Computed values

| crystal | symmetry | case | theory | magnetic moment [μB per atom] |
|---|---|---|---|---|
| MnSeO4 (manganese selenate) | Cmcm, no. 63 | (001)-layered antiferromagnetic order | DFT (PBEsol) | 0.0 |
| VS2 (vanadium disulfide) | P-3m1, no. 164 | in the HfS2 lattice | LDA (VWN) | 0.3 |